First-principles data

formula, system, functional, remark, BE(F 1s) relative to E_vac of the surface prior to adsorption (single-line experimental calibration) [eV]
bare monoclinic HfO2(-111), "F atom (in F4Ta; bonded to Ta; one of 2 alike) of reacted TaF5 (split into F4Ta (on Hf and O) and F (on Hf)), coverage 0.76 per nm²", PBEsol ΔSCF on r2SCAN+rVV10 geometries, "its lab check passed, but had no case like this; other products may be lower", 690.00